- α-cristobalite SiO$_2$ cut along the (101) plane and hydroxylated to 4.9 Q³ Si–OH groups per nm², etch step (*O)3Si(CF3) + HF(g) + H2O(g) → (*O)2SiF(CF3) + *OH + H2O(g) (HF breaking the Si-O back bond, with H2O as the proton's relay), 1.63 nm² supercell: r²SCAN+rVV10 (remark: this method missed its lab check on barriers; a lower path may exist; the product is barely a minimum; the saddle may be that of another motion) E$_a$,rev (from adsorbed products) 0.02 eV